First-principles data

crystal, space group, method, result
Li2AgNiF6, P1, r2SCAN+U, Bader partial charge averaged over Li sites 0.92 e; Bader partial charge averaged over Ag sites 1.25 e; Bader partial charge averaged over Ni sites 1.51 e; Bader partial charge averaged over F sites -0.77 e
VWMo4, Cmmm, r²SCAN, Bader partial charge averaged over V sites 0.80 e; Bader partial charge averaged over W sites -0.31 e; Bader partial charge averaged over Mo sites -0.12 e
LaPd4Ag, F-43m, r²SCAN, Bader partial charge averaged over La sites 1.62 e; Bader partial charge averaged over Pd sites -0.39 e; Bader partial charge averaged over Ag sites -0.07 e
C20H14N2, P21, r2SCAN+rVV10, Bader partial charge averaged over C sites 0.08 e; Bader partial charge averaged over H sites 0.07 e; Bader partial charge averaged over N sites -1.29 e
triclinic scandium sulfide (Sc2S3), P-1, r²SCAN, Bader partial charge averaged over Sc sites 1.88 e; Bader partial charge averaged over S sites -1.25 e
hexagonal yttrium hafnium rhodium silicide (Y3Hf3Rh9Si2), P-62m, r²SCAN, Bader partial charge averaged over Y sites 1.75 e; Bader partial charge averaged over Hf sites 1.64 e; Bader partial charge averaged over Rh sites -1.26 e; Bader partial charge averaged over Si sites 0.59 e
pyrochlore Y2Ti2O7, -, r²SCAN, Bader partial charge averaged over Y sites 2.27 e; Bader partial charge averaged over Ti sites 2.39 e; Bader partial charge averaged over O sites -1.33 e
hexagonal titanium palladium selenide (Ti6PdSe2), P-62m, r²SCAN, Bader partial charge averaged over Ti sites 0.97 e; Bader partial charge averaged over Pd sites -2.36 e; Bader partial charge averaged over Se sites -1.74 e
YNi2AsN, Cmcm, r²SCAN, Bader partial charge averaged over Y sites 1.91 e; Bader partial charge averaged over Ni sites 0.15 e; Bader partial charge averaged over As sites -0.54 e; Bader partial charge averaged over N sites -1.66 e
monoclinic radium actinium iridium oxide (Ra4AcIr3O12), C2/m, r²SCAN, Bader partial charge averaged over Ra sites 1.65 e; Bader partial charge averaged over Ac sites 2.22 e; Bader partial charge averaged over Ir sites 1.74 e; Bader partial charge averaged over O sites -1.17 e
triclinic Mn2Pd5Pt2 intermetallic, P-1, r²SCAN, Bader partial charge averaged over Mn sites 0.97 e; Bader partial charge averaged over Pd sites -0.15 e; Bader partial charge averaged over Pt sites -0.61 e
rhombohedral barium calcium bismuth oxide (Ba2CaBiO6), R-3, r²SCAN, Bader partial charge averaged over Ba sites 1.60 e; Bader partial charge averaged over Ca sites 1.57 e; Bader partial charge averaged over Bi sites 2.60 e; Bader partial charge averaged over O sites -1.23 e
Mg3Pd2Ag3, P-62m, r²SCAN, Bader partial charge averaged over Mg sites 1.57 e; Bader partial charge averaged over Pd sites -1.55 e; Bader partial charge averaged over Ag sites -0.54 e
orthorhombic Hf2NbCo2 intermetallic, Immm, r²SCAN, Bader partial charge averaged over Hf sites 1.38 e; Bader partial charge averaged over Nb sites 0.26 e; Bader partial charge averaged over Co sites -1.52 e
tetragonal Ca2FeIr3Ga4 intermetallic, P-4m2, r²SCAN, Bader partial charge averaged over Ca sites 1.42 e; Bader partial charge averaged over Fe sites 0.28 e; Bader partial charge averaged over Ir sites -1.44 e; Bader partial charge averaged over Ga sites 0.30 e
monoclinic C8H6MoO3, P2_1/c, r2SCAN+rVV10, Bader partial charge averaged over Mo sites 1.42 e; Bader partial charge averaged over H sites 0.07 e; Bader partial charge averaged over C sites 0.23 e; Bader partial charge averaged over O sites -1.21 e
rhombohedral SrNi2Zn intermetallic, R3m, r²SCAN, Bader partial charge averaged over Sr sites 1.34 e; Bader partial charge averaged over Ni sites -0.56 e; Bader partial charge averaged over Zn sites -0.22 e
orthorhombic Cr2OCl2, Fddd, r2SCAN+U, Bader partial charge averaged over Cr sites 1.40 e; Bader partial charge averaged over O sites -1.36 e; Bader partial charge averaged over Cl sites -0.72 e
cubic Sc4CoAg intermetallic, F-43m, r²SCAN, Bader partial charge averaged over Sc sites 1.18 e; Bader partial charge averaged over Co sites -2.75 e; Bader partial charge averaged over Ag sites -1.66 e
Fe6Ge2Si, P-62m, r²SCAN, Bader partial charge averaged over Fe sites 0.17 e; Bader partial charge averaged over Ge sites -0.47 e; Bader partial charge averaged over Si sites -0.07 e
hexagonal CoAl2 intermetallic, P-62m, r²SCAN, Bader partial charge averaged over Co sites -3.28 e; Bader partial charge averaged over Al sites 1.64 e
monoclinic scandium zirconium oxide (Sc3ZrO6), P2_1/m, r²SCAN, Bader partial charge averaged over Sc sites 2.04 e; Bader partial charge averaged over Zr sites 2.27 e; Bader partial charge averaged over O sites -1.40 e
cubic SrLaPt4 intermetallic, F-43m, r²SCAN, Bader partial charge averaged over Sr sites 1.35 e; Bader partial charge averaged over La sites 1.58 e; Bader partial charge averaged over Pt sites -0.73 e
orthorhombic La7Ru2Ag2 intermetallic, Cmmm, r²SCAN, Bader partial charge averaged over La sites 0.97 e; Bader partial charge averaged over Ru sites -2.01 e; Bader partial charge averaged over Ag sites -1.37 e